DFT results

## α-quartz SiO2 (P3221), Zr on Si's site next to interstitial F, charge 0, spin 1/2, about C1 symmetry, nucleus: O with 1 Si at 1.67 Å and 1 Zr at 2.16 Å, with the most spin
PBEsol on HSE06 geometries results
isotropic hyperfine parameter a for ¹⁷O: -22.4 MHz
uniaxial hyperfine constant b of the oxygen-17 nucleus (A∥ = a + 2b): -99.8 MHz
¹⁷O quadrupolar coupling constant C_Q: -8.63 MHz
spin density integrated over the atom's Voronoi cell: 0.629 electrons

## monoclinic hafnium dioxide (P21/c), Ir_Hf defect, charge +2, spin 3/2, about C1 symmetry, nucleus: O with 1 Ir at 1.93 Å and 2 Hf at 2.13 Å, 1.93 Å from the atom with the most spin
DD-PBE0 on HSE06 geometries results
remark: the ground state is unsure
isotropic hyperfine parameter a for ¹⁷O: -4.54 MHz
uniaxial hyperfine constant b of the oxygen-17 nucleus (A∥ = a + 2b): -6.41 MHz
¹⁷O quadrupolar coupling constant C_Q: -5.48 MHz
spin density integrated over the atom's Voronoi cell: 0.133 electrons

## C-type yttrium(III) oxide, (Al_Y + N_O) complex, charge +2, spin 1/2, on the Y site with 6 O at a mean 2.28 Å, about C1 symmetry, nucleus: O with 3 Y at 2.18 to 2.20 Å, 2.99 Å from the atom with the most spin
HSE06 hybrid DFT results
isotropic hyperfine parameter a for ¹⁷O: -6.55 MHz
uniaxial hyperfine constant b of the oxygen-17 nucleus (A∥ = a + 2b): -3.51 MHz
¹⁷O quadrupolar coupling constant C_Q: 0.94 MHz
η_Q: 0.34
spin density integrated over the atom's Voronoi cell: 0.020 electrons
integrated s spin density inside the atomic PAW sphere: 0.001 electrons

## rutile TiO2 (P42/mnm), Mg on Ti's site next to a vacancy of O, charge -1, spin 1/2, about C1 symmetry, nucleus: O with 2 Ti at 1.83 to 1.97 Å and 1 Mg at 1.97 Å, 1.97 Å from the atom with the most spin
PBEsol on HSE06 geometries results
isotropic hyperfine parameter a for ¹⁷O: 1.16 MHz
uniaxial hyperfine constant b of the oxygen-17 nucleus (A∥ = a + 2b): -0.38 MHz
spin density integrated over the atom's Voronoi cell: -0.005 electrons

## zircon-type hafnium orthosilicate, (Al_Si + La_Hf) complex, charge -1, spin 1/2, about C1 symmetry, nucleus: O with 1 Si at 1.64 Å and 2 Hf at 2.14 to 2.28 Å, 2.37 Å from the atom with the most spin
DD-PBE0 on HSE06 geometries results
isotropic hyperfine parameter a for ¹⁷O: -33.6 MHz
uniaxial hyperfine constant b of the oxygen-17 nucleus (A∥ = a + 2b): -25.8 MHz
¹⁷O quadrupolar coupling constant C_Q: 2.42 MHz
spin density integrated over the atom's Voronoi cell: 0.147 electrons

## theta-aluminium oxide, (Ga_Al + Si_Al) complex, charge 0, spin 1/2, on the Al site with 4 O at a mean 1.77 Å and the Al site with 4 O at a mean 1.77 Å, about C1 symmetry, nucleus: O with 2 Al at 1.82 to 1.83 Å and 1 Ga at 1.84 Å, 3.34 Å from the atom with the most spin
PBEsol on HSE06 geometries results
remark: this charge is never the stable one
isotropic hyperfine parameter a for ¹⁷O: -91.3 MHz
uniaxial hyperfine constant b of the oxygen-17 nucleus (A∥ = a + 2b): -8.58 MHz
¹⁷O quadrupolar coupling constant C_Q: 3.40 MHz
spin density integrated over the atom's Voronoi cell: 0.063 electrons

## β-Ga2O3 (C2/m), Ag on Ga's site, charge +1, spin 1/2, on the Ga site with 6 O at a mean 2.00 Å, about C1 symmetry, nucleus: O with 2 Ga at 1.85 to 1.95 Å and 1 Ag at 2.15 Å, with the most spin
PBEsol on HSE06 geometries results
isotropic hyperfine parameter a for ¹⁷O: -47.9 MHz
uniaxial hyperfine constant b of the oxygen-17 nucleus (A∥ = a + 2b): -45.4 MHz
¹⁷O quadrupolar coupling constant C_Q: 6.25 MHz
spin density integrated over the atom's Voronoi cell: 0.290 electrons

## antiferrodistortive strontium titanium oxide, (Mg_Ti + H_i) complex, charge 0, spin 1/2, about C1 symmetry, nucleus: O with 2 Ti at 1.92 to 2.05 Å and 2 Sr at 2.66 to 2.69 Å, 2.55 Å from the atom with the most spin
r²SCAN on HSE06 geometries results
remark: this charge is never the stable one; some of the distortion may be the host's own; in a test radical the isotropic part was over 25% off the all-electron value
isotropic hyperfine parameter a for ¹⁷O: -26.0 MHz
uniaxial hyperfine constant b of the oxygen-17 nucleus (A∥ = a + 2b): -25.3 MHz

## ordered Hf0.5Zr0.5O2 (Pc), (F_O + Ti_Hf) complex, polar orthorhombic phase, Hf and Zr in alternate (001) planes, charge 0, spin 1/2, on the O site with 2 Hf and 1 Zr at a mean 2.11 Å, about C1 symmetry, nucleus: O with 1 Hf at 2.02 Å, 1 Zr at 2.11 Å and 1 Ti at 2.12 Å, 2.12 Å from the atom with the most spin
HSE06 hybrid DFT results
isotropic hyperfine parameter a for ¹⁷O: 2.48 MHz
uniaxial hyperfine constant b of the oxygen-17 nucleus (A∥ = a + 2b): -2.04 MHz
¹⁷O quadrupolar coupling constant C_Q: 1.76 MHz
η_Q: 0.47
spin density integrated over the atom's Voronoi cell: 0.016 electrons
PAW-sphere p spin population of the atom: 0.002 electrons

## bixbyite In2O3 (Ia-3), Pd on In's site, charge 0, spin 1/2, on the In site with 6 O at a mean 2.18 Å, about Ci symmetry, nucleus: O with 1 Pd at 2.06 Å and 3 In at 2.18 to 2.24 Å, 2.06 Å from the atom with the most spin, mean of 2 alike
DD-PBE0 on HSE06 geometries results
isotropic hyperfine parameter a for ¹⁷O: -13.1 MHz
uniaxial hyperfine constant b of the oxygen-17 nucleus (A∥ = a + 2b): -3.02 MHz
¹⁷O quadrupolar coupling constant C_Q: -4.38 MHz
spin density integrated over the atom's Voronoi cell: 0.014 electrons

## rutile germanium oxide (P42/mnm), Rh_Ge defect, charge +1, spin 1, about D2h symmetry, nucleus: O with 3 Ge at 1.88 to 1.90 Å, 3.92 Å from the atom with the most spin, mean of 8 alike
HSE06 hybrid DFT results
isotropic hyperfine parameter a for ¹⁷O: -0.53 MHz
uniaxial hyperfine constant b of the oxygen-17 nucleus (A∥ = a + 2b): -0.66 MHz
¹⁷O quadrupolar coupling constant C_Q: 7.97 MHz
η_Q: 0.12
spin density integrated over the atom's Voronoi cell: 0.005 electrons
PAW-sphere p spin population of the atom: 0.005 electrons

## monoclinic zirconium oxide (P21/c), (Mg_Zr + V_O) complex, charge -1, spin 1/2, on the O site with 3 Zr at a mean 2.09 Å, about C1 symmetry, nucleus: O with 2 Zr at 2.00 to 2.03 Å and 1 Mg at 2.13 Å, 3.62 Å from the atom with the most spin
r²SCAN on HSE06 geometries results
remark: in a test radical the isotropic part was over 25% off the all-electron value
isotropic hyperfine parameter a for ¹⁷O: -12.0 MHz
uniaxial hyperfine constant b of the oxygen-17 nucleus (A∥ = a + 2b): -2.12 MHz

## wurtzite ZnO (P63mc), Pd on Zn's site, charge 0, spin 1, about Cs symmetry, nucleus: O with 3 Zn at 1.93 to 1.97 Å and 1 Pd at 2.13 Å, 2.13 Å from the atom with the most spin, mean of 2 alike
PBEsol on HSE06 geometries results
isotropic hyperfine parameter a for ¹⁷O: -8.27 MHz
uniaxial hyperfine constant b of the oxygen-17 nucleus (A∥ = a + 2b): -6.88 MHz
¹⁷O quadrupolar coupling constant C_Q: -0.90 MHz
spin density integrated over the atom's Voronoi cell: 0.121 electrons

## MgO (magnesia), Li_Mg defect, charge +1, spin 1, about Cs symmetry, nucleus: O with 5 Mg at 2.07 to 2.15 Å and 1 Li at 2.15 Å, 2.94 Å from the atom with the most spin
HSE06 hybrid DFT results
remark: HSE06, which gave the structure, may spread the hole too far
isotropic hyperfine parameter a for ¹⁷O: -8.85 MHz
uniaxial hyperfine constant b of the oxygen-17 nucleus (A∥ = a + 2b): -15.1 MHz
¹⁷O quadrupolar coupling constant C_Q: -3.68 MHz
η_Q: 0.13
spin density integrated over the atom's Voronoi cell: 0.207 electrons
integrated s spin density inside the atomic PAW sphere: 0.004 electrons

## rutile stannic oxide, Y_Sn defect, charge 0, spin 1/2, about Cs symmetry, nucleus: O with 3 Sn at 2.06 to 2.10 Å, 2.84 Å from the atom with the most spin, mean of 2 alike
PBEsol on HSE06 geometries results
isotropic hyperfine parameter a for ¹⁷O: -1.15 MHz
uniaxial hyperfine constant b of the oxygen-17 nucleus (A∥ = a + 2b): -6.58 MHz
¹⁷O quadrupolar coupling constant C_Q: 5.75 MHz
spin density integrated over the atom's Voronoi cell: 0.041 electrons